DFT results

formula & symmetry & system & functional & calculated band gap [eV] & experimental value \\
\hline
BaTiO$_3$ (barium titanate) & Pm$\bar{3}$m, #221 & on the lattice of SrTiO3 & GW (G0W0@PBE) & 3.24 & unstrained BaTiO3 (Pm-3m): band gap = 3.41 eV (thermal gap from high-temperature equilibrium conductivity (above 600 C), conductivity minimum vs PO2) \\
NaCl-type cesium bromide & - & at 2 GPa & GW (G0W0@PBE) & 7.08 & CsBr (Pm-3m) at ambient pressure: band gap = 7.3 eV \\